Task: estimate the SOGGA result for Sn₆PbGeSi₄ in C222.
Answer: near-Fermi-level density of states (DOS, window half-width ≈ 0.4 eV) 0.080 states/eV per atom and mixing energy relative to Sn₃GeSi₂ and Sn₃PbSi₂ in the I4̄m2 structure 4.321 meV atom⁻¹